Task: estimate the r2SCAN+rVV10 result for a surface O atom (bonded to 2 Hf, and to Hf of the adsorbate; 0.6 Å below the adsorbate-free surface's top heavy atom; one of 2 alike) beside the adsorbed product of the step O-H* + Hf(NMe2)4 → O-Hf(NMe2)3* + HNMe2 on (001)-oriented monoclinic HfO2 after surface hydroxylation (7.6 × 10¹⁴ OH/cm² in bridging sites) (areal coverage of 0.95 per square nanometer) (remark: the product may have lower forms).
Answer: shortest O-Hf bond distance 2.03 Å, longest O–Hf bond 2.15 Å and length of the O-Hf bond to the adsorbed species 2.16 Å

Task: estimate the r2SCAN+rVV10 result for the removal of one surface atom as MoF(g) on Mo(110), with half a layer of O in threefold hollows (2×1), after adsorbing 21.5 F per nm² (1.12 nm² cell) (remark: not checked against measurements; a rebuilt layer, which a real surface needn't reach; an upper bound).
Answer: removal energy of the most easily removed site found, with surface species providing any ligands 5.64 eV

Q: What does r2SCAN+rVV10 give for the etch step F2(g) → F (on a further Si and a further Si) + F (on a further Si), with the surface's Si-Si parted (the first reaction of F2 near the Si-Ge back bond of (*Ge)SiF3; once the site has reacted with 2 F2; Ge in place of two of the site's Si neighbours) on silicon (100)-(2×1) with a single fluorine on each dimer atom (simulation cell with a 1.18 nm² cross-section parallel to the surface)?
A: The ZPVE correction to the adsorption energy before reaction is 0.02 eV and the zero-point energy correction to the reaction energy, from separated reactants to product is 0.06 eV.

Task: estimate the DFT-HSE06 result for interstitial C in α-Al2O3 (R-3c) (net spin 1 μB at charge +1 and 0 μB at charge 0, in a metastable form at charge +1) (remark: one charge is never the lowest (negative U); such values missed their lab check).
Answer: E_rel (q = +1, from the q = 0 geometry) 1.44 eV, Huang–Rhys factor for lattice relaxation after the charge-state change 0 → +1, evaluated in charge state +1 18, ħω_eff, charge state q = +1, along the +1/0 configuration coordinate 74 meV, E_rel (q = 0, from the q = +1 geometry) 1.50 eV, Huang–Rhys factor for lattice relaxation after the charge-state change +1 → 0, evaluated in charge state 0 19 and ħω_eff, charge state q = 0, along the +1/0 configuration coordinate 73 meV

Task: estimate the DFT-r2SCAN result for a Ga atom (bonded to 4 O; 3.00 Å from the defect) at an O vacancy holding one H (charge +1; as H on metal; the missing O was bonded to 2 In, 1 Ga and 1 Zn; nearest metals In at 2.0 Å, Zn at 2.1 Å, Ga at 2.2 Å, In at 2.8 Å and Zn at 3.2 Å) in amorphous InGaZnO4 (remark: such values missed their lab check; a learned potential made the glass).
Answer: ⁷¹Ga quadrupole coupling C_Q (eQV_zz/h) 18.4 MHz and quadrupolar asymmetry 0.45

Task: estimate the RPBE ΔSCF on r2SCAN+rVV10 geometries result for a surface N atom (bonded to 5 Ti, and to Si of the adsorbate; level with the adsorbate-free surface's top heavy atom) beside intact adsorbed SiH3(NiPr2) on clean TiN(100) (areal coverage of 0.86 per square nanometer) (remark: its lab check passed, but had no case like this).
Answer: N 1s XPS peak position on a Fermi-referenced binding-energy scale calibrated with one measured line 397.41 eV and ΔBE(N 1s) vs. the substrate peak 0.19 eV

Task: estimate the PBEsol on r2SCAN+rVV10 geometries result for a free-standing (011) film of 8 cation layers cut from polar orthorhombic (Pca21) Hf0.5Zr0.5O2 (polar axis c, Hf and Zr in alternate planes, with 1 × (O replaced by NH) on each face per 37 Å² cell, faces named by its polarization as cut) (remark: not checked against measurements; the film left that phase as it relaxed, and what it became depends on the search; sensitive to the arrangement of H).
Answer: E_vac at the face with positive polarisation charge referenced to E_vac at the face with negative polarisation charge -0.03 eV

Task: estimate the harmonic transition-state theory on optB88-vdW//rev-vdW-DF2 result for the breakdown of adsorbed Al(CH3CH(CH2)CH3)2Cl into surface-bound Al(CH3CH(CH2)CH3)Cl and CH3CH(CH2)CH3 fragments on the aluminum-terminated (110) face of Al3Ti (remark: the same calculation in rev-vdW-DF2 missed its lab check on barriers; the saddle has no imaginary mode on a rigid slab).
Answer: log10(k1/s⁻¹), forward step, T = 200 °C 10.6, log10(k1/s⁻¹), forward step, T = 300 °C 10.9, log10(k1/s⁻¹), forward step, T = 400 °C 11.1, 300 °C reverse rate constant per site at unit coverages, log10(k/s⁻¹) 8.4 and log10 of the reactive uptake coefficient per gas-surface collision at T = 300 °C 0.0